| Crystal | Symmetry | Theory | ΔE(VB1–VB2) [eV] |
|---|---|---|---|
| Tl₃Sm₂TmSe₆ | C2/m | r2SCAN+rVV10 | 1.02 |